* clean monoclinic ZrO2(-111) slab, surface Zr atom (bonded to 6 O, and to N of the adsorbate; 0.9 Å below the adsorbate-free surface's top heavy atom; one of 2 alike) beside intact adsorbed Hf(NMe2)4, adsorbate coverage of 0.75 per nm²: HSE06 ΔSCF on r2SCAN+rVV10 geometries (remark: its lab check passed, but had no case like this; its calibration, in a metal, may not carry over; less sure for a transition metal in a compound) core-level Zr 3d5/2 binding energy (from the vacuum level of the adsorbate-free surface, calibrated to one measured line) 186.48 eV
* OH-terminated amorphous SiO2 (4.1 OH nm⁻²), Zr atom (in C12H34N4Zr; bonded to 4 N, and to O of the surface) of reacted Zr(NEtMe)4 (turned into C12H34N4Zr (with H2 from the slab, on O)), adsorbate coverage of 0.69 per nm²: r2SCAN ΔSCF on r2SCAN+rVV10 geometries (remark: its lab check passed, but had no case like this; one small patch, and a learned potential made the glass; the surface is metastable, as it has a lower form; its calibration, in a metal, may not carry over; other products may be lower; less sure for a transition metal in a compound) core-level Zr 3d5/2 binding energy (from the vacuum level of the adsorbate-free surface, calibrated to one measured line) 187.03 eV